* Ca₃MoO₆ (space group #148): PBEsol theoretical density 3.81 g cm⁻³, decomposition energy (negative if stable) -19 meV atom⁻¹
* Hg₂ZnO₃ (space group #36): HSE06 (remark: without spin-orbit coupling) theoretical band-gap energy 0.05 eV
* Mg3Ga2W4O18 (space group P321), no spin: r²SCAN theoretical band-gap energy 3.25 eV
* BeGaAlSiN₄ (space group #7): r²SCAN atomic volume 9.6 Å³ per atom
* W₂Be₃Si (space group #194): SCAN E_form -0.26 eV/atom
* kesterite Cu₂BeSnS₄: r²SCAN optical dielectric constant calculated with r2SCAN 8.41
* Mn₄GaSe₈ (space group #216): r²SCAN+rVV10 bulk modulus 54 GPa
* K3Na2Au3Hf4O12 (space group C2/m): r²SCAN bulk modulus 92 GPa
* La₃GeTe₂(0 1 0) slab (space group #70): r²SCAN (remark: on (010), next to Ge and La) r2SCAN activation energy for dissociation of adsorbed H₂ 0.42 eV, energy barrier for dissociating gaseous H₂ on the surface (r²SCAN) 0.27 eV, energy of dissociatively adsorbed H₂ with adjacent fragments, using the r²SCAN functional 0.07 eV, r2SCAN saddle-point energy for H₂ dissociation 0.27 eV
* Gd₃MgHO₅(0 2 1) slab (space group #36): r²SCAN specific surface energy 1.22 J/m²
* VO(AsO4) (space group P21/c): derived from HSE06, and from the study of self-trapping (r²SCAN+rVV10, with the carrier's self-interaction removed), with any spin-orbit correction theoretical bandgap with any SOC correction, minus the depth of the electron polaron level 2.47 eV
* ordered BeSiSb₀.₂₅As₁.₇₅ (space group #1): HSE06 theoretical band-gap energy 1.29 eV
* La₄FeIr₅ (space group #12): r²SCAN elongation of the equilibrium morphology 1.05, flatness of the minimum-surface-energy crystal shape 1.14, largest {hkl} Wulff area fraction 21 %, mean surface energy of the equilibrium morphology 1.21 J/m², formation energy E_f of 5 nm NPs -0.440 eV/atom, sphericity of the Wulff shape 0.95
* Cs6As2Se7 (space group P-1): HSE06+D3 theoretical smallest direct gap 1.84 eV, theoretical density 4.49 g cm⁻³
* SrAg₂GeS₄ (space group #23): HSE06 theoretical band-gap energy 1.42 eV; vs expt.: SrAg2GeS4 (tetragonal): band gap 1.73 eV
* LiCuGaAlS₄(1 0 1) slab (space group #82): r²SCAN specific surface energy 0.57 J/m²
* KLaO₂(101̄4) slab (space group #166): r²SCAN+rVV10 depth of the valence band maximum below the vacuum level in semilocal DFT 4.06 eV, depth of the conduction band minimum below the vacuum level in semilocal DFT -0.12 eV
* tricalcium aluminate (Ca₃Al₂O₆) (space group #139): r²SCAN modulus of rigidity (G) 79 GPa, modulus of elasticity 202 GPa; vs expt.: Ca3Al2O6 (Pa-3): Young's modulus 145 GPa
* CsPaO3 (space group Pm-3m), (210) surface: r²SCAN+rVV10 specific surface energy 1.11 J/m²
* La3Bi5O12 (space group I213): r²SCAN+U modulus of rigidity (G) 31 GPa, modulus of elasticity 83 GPa
* Cr₉S₁₄ (space group #175): r²SCAN E_form -0.95 eV/atom
* Ni₂Cu₅Sn₄Ge₂Sb₂ (space group #164): r²SCAN theoretical density 7.99 g cm⁻³, cohesive energy 3.63 eV/atom, N(EF) 0.351 per eV per atom
* Cd₂HfO₄(0 0 1) slab (space group #91): r²SCAN specific surface energy 1.04 J/m²
* BaY4Ga5 (space group Cmcm): r²SCAN+rVV10 theoretical density 5.39 g cm⁻³, decomposition energy (negative if stable) 32 meV atom⁻¹, cohesive energy 4.16 eV/atom, N(EF) 0.52 per eV per atom